Simulation summary

Crystal & Space group & Functional & Static k value \\
\hline
orthorhombic GdK2F5 & Pnma, orthorhombic & r2SCAN and HSE06 & 6.5 \\
monoclinic InLaGeS4 & P2_1, monoclinic & r2SCAN and r2SCAN+rVV10 & 16.9 \\
Zn5In2S8 & I-4m2 & r2SCAN & 9.4 \\
RbSbO2 & C2/c & r2SCAN & 9.3 \\
monoclinic MnK2P2S6 & P2_1/c, monoclinic & r2SCAN+rVV10 and HSE06 & 8.2 \\
Cu3MgScSe4 & P-43m & r2SCAN & 9.3 \\
RhSbTe & P213 & r2SCAN & 29.5 \\
tetragonal CoCuYBaO5 & P4mm, tetragonal & r2SCAN+U and HSE06 & 16.9 \\